a-Si<sub>4</sub>O<sub>5</sub>N<sub>2</sub>, one NO molecule, min.-energy site, 1 cell, d(center–nearest atom) = 2.6 Å in pristine glass, min. contact d(N···O) = 2.75 Å by r2SCAN+rVV10 (remark: not checked against measurements; a learned potential made the glass; the search can miss sites where the gas takes an electron or reacts) -> solution energy (from the free gas, negative if bound) -0.34 eV, zero-point correction to the solution energy 0.05 eV
GaInO<sub>4</sub>Zn [P2/m], vacancy–Si defect pair (v<sub>In</sub>–Si<sub>Ga</sub>), Ga and Zn ordered in rows, charge -1, spin 1/2, on the In site with 6 O at a mean 2.19 Å, about C1 symmetry, nucleus: Ga with 5 O at 1.87 to 2.15 Å, 4.79 Å from the atom with the most spin by DD-PBE0 on HSE06 geometries (remark: the isotropic part lacks core polarization) -> isotropic ⁶⁹Ga hyperfine coupling a -3.57 MHz, axial ⁶⁹Ga hyperfine coupling b (A∥ = a + 2b) 0.23 MHz
gas-phase reaction Ti(NMe2)3(acac) → Ti(NMe2)2(acac) + NMe2, acac: acetylacetonato by a collision-limit estimate on PBE0-D3(BJ) (remark: not checked against measurements) -> log10 of an upper bound on the high-pressure rate constant in s⁻¹ (200 °C) -4.9, log10 of an upper bound on the high-pressure rate constant in s⁻¹ (300 °C) -0.6, log10 of an upper bound on the high-pressure rate constant in s⁻¹ (400 °C) 2.5
layered hexagonal Al<sub>0.67</sub>Sc<sub>0.33</sub>N co-doped with 4.17 cat% Ca and 4.17 cat% Si, held flat, σ = 0, single SQS configuration, Al<sub>28</sub>Sc<sub>16</sub>Si<sub>2</sub>Ca<sub>2</sub>N<sub>48</sub> by HSE06 on r2SCAN+rVV10 geometries (remark: this method missed its lab check) -> theoretical band gap (counting any defect levels) 2.74 eV